Cr3Fe3SiAs2 [P-62m]; r2SCAN; logarithmic volume derivative of the magnetic moment 1.18; bulk modulus of elasticity 119 GPa